Calculated properties

tantalum(V) oxide [Cmcm], neutral oxygen-site vacancy (site 2 of 3), 42-atom cell
functional: BLYP
theoretical largest gap near E$_F$: 3.207 eV
theoretical energy of the lowest unoccupied state relative to the highest occupied state: 0.000 eV
experiment: undoped Ta2O5 (phase not stated): band gap = 3.9 eV

Mg$_2$YBiO$_6$ [R3], tungsten substituting for bismuth, 1 in 4
functional: vdW-DF-C09
theoretical largest gap near E$_F$: 1.602 eV
theoretical energy of the lowest unoccupied state relative to the highest occupied state: 0.000 eV